| Compound | Symmetry | Method | Bulk modulus [GPa] |
|---|---|---|---|
| MnFeCo2 | I-4m2 | SevenNet-l3i5 (machine-learned potential) | 180 |